First-principles data

Formula	System	Method	Remark	Result
clean Si(001)-2x1	reaction SiCl2(g) → SiCl2* (addition to dangling bonds; the Si atom bridges the two sites) at neighbouring atoms of two dimers in one row (bare Si and bare Si), periodic surface cell, 2.36 nm²	rev-vdW-DF2//r²SCAN+rVV10	not checked against measurements; a state with two lone dangling bonds may have a lower, spin-polarized form	ΔE$_{rxn}$ from the separated reactants to the product -2.20 eV
InGaZnO$_{4}$ in the amorphous phase	O atom (bonded to 3 In; to 3 In and 1 Zn without the defect; 2.25 Å from the defect) at an O vacancy (charge +2; the missing O was bonded to 2 In, 1 Ga and 1 Zn; nearest metals Ga at 2.1 Å, In at 2.4 Å, Zn at 2.6 Å, In at 2.8 Å and Zn at 3.2 Å)	HSE06 on r²SCAN geometries	such values missed their lab check; a learned potential made the glass; includes a lasting rearrangement of the glass	NQCC C_Q for ¹⁷O 4.15 MHz
free-standing (011) slab of monoclinic (P21/c) HfO$_{2}$ with 8 cation layers	double-sided H$_{2}$O adsorption, 4 per side per 37 Å² cell	r²SCAN+rVV10	not checked against measurements	⟨d$_{M}$–OH⟩ for surface μ_3-OH 2.26 angstrom; ⟨q$_{Bader}$⟩ of μ_3-OH at the surface -0.69 e; mean Bader charge on H$_{2}$O at the surface with no bonds to cations -0.03 e; average bond length d$_{avg}$ between surface H$_{2}$O and its 1 coordinating cation 2.29 angstrom; average Bader charge per surface H$_{2}$O with 1 cation neighbor -0.01 e
bare Mo(110) slab	B atom (bonded to 3 F, and to 3 Mo of the surface) of intact adsorbed BF3, at a coverage of 0.89/nm²	RPBE ΔSCF on r²SCAN+rVV10 geometries	not checked against measurements	boron 1s core-electron binding energy shift (ΔCEBE) from B bonded to 3 F in gaseous BF$_{3}$, after addition of the work function of the surface without adsorbate -5.43 eV
V_O + 2 H near the a-SiO$_{2}$/a-InGaZnO$_{4}$ interface	a-InGaZnO$_{4}$ side of interface 1, d = 1.3 Å	hybrid DFT (HSE06)	one site in one model; a lower structure may be missing; the passivant doesn't stay bonded at the defect; includes a wider rearrangement of the stack; an unsure charge correction; not checked against measurements	total detachment energy of 2 H to free atoms, Fermi level at the valence band edge of amorphous InGaZnO$_{4}$ 10.66 eV; passivation energy gain relative to 2 free H atoms (positive = bound), for a midgap Fermi level in a-InGaZnO$_{4}$ 8.04 eV
amorphous SiO$_{2}$ surface with an OH density of 4.1 nm⁻²	(ethylcyclopentadienyl)(pyrrolyl)ruthenium adsorbed on a full inhibitor layer of acetic acid (bound by AcOH + OH* → C2H3O2* + H2O; 3.4 per nm²), simulation cell cross-section 1.45 nm²	HSE06-D3(BJ)//r²SCAN+rVV10	not checked against measurements; one patch of a glass that a learned potential made; the slab has a lower form	adsorption energy for molecular (undissociated) adsorption, negative if favorable -0.76 eV
Ru(0001) (clean surface)	full inhibitor layer of pivalic acid (bound by tBuCOOH → C5H9O2* + ½ H2), lateral cell area 1.57 nm², 3.8 molecules per square nanometre	optB88-vdW//r²SCAN+rVV10	r2SCAN+rVV10 missed its lab check on layers' densities and losses	mean reaction energy, ΔE$_{rxn}$, per molecule -1.50 eV; ΔE$_{rxn}$ for re-adsorbing the most weakly bound molecule -1.14 eV
free-standing (110) slab of tetragonal (P42/nmc) ZrO$_{2}$ with 8 cation layers	indices in the a, b, c = 3.6, 3.6, 5.2 Å setting, adsorbate-free	LDA on r²SCAN+rVV10 geometries	not checked against measurements	polymorph energy of the bulk from which the slab was cut, measured from the monoclinic (P21/c) bulk 54.7 meV per cation